Calculated properties

LaAsTe [P2$_{1}$/m] was studied in r²SCAN+D4, where its nuclear quadrupole resonance frequency of arsenic-75 equals 123.8 MHz.